{"compound": "adsorbate-free Ru (0001) facet", "system": "surface Ru atom (bonded to 9 Ru, and to F of the adsorbate; level with the adsorbate-free surface's top heavy atom; one of 11 alike) beside the adsorbed product of the step WF4* → WF3* + F* (earlier: WF6 dissociates at its bond to F, then the fragment gives F to the face), areal coverage of 0.99 per square nanometer", "method": "r2SCAN ΔSCF on r2SCAN+rVV10 geometries", "remark": "its lab check passed, but had no case like this; the product may have lower forms", "binding energy Eb of the ruthenium 3d5/2 level with respect to the Fermi energy after calibration to one experimental line [eV]": 279.75, "Ru 3d5/2 binding energy shift relative to the substrate peak [eV]": -0.25, "initial-state contribution to the Ru 3d5/2 core-level shift relative to the substrate peak [eV]": -0.17, "relaxation contribution to the Ru 3d5/2 chemical shift with respect to the substrate peak [eV]": -0.08}